compound; space group; system; functional; result
CaF2; Fm-3m; -; r2SCAN0; net spin moment 0.0 μB/atom
Th2Co2I; P63/mmc; no spin; r2SCAN+rVV10; "density 9.68 g/cc; cohesive energy of the solid 5.30 eV per atom; density of states at the Fermi energy 0.937 per eV per atom"
CsMnFeSe3; Ama2; -; r2SCAN+rVV10; "largest site-resolved magnetic moment 3.87 Bohr magnetons; volume magnetization μ_0M 0.00 T; E(lowest non-FM order) − E(FM) -359.5 meV per magnetic atom"
Ti₂MoIr₃Ga₃; R3̄c; -; GGA-PBE; compression modulus 198 GPa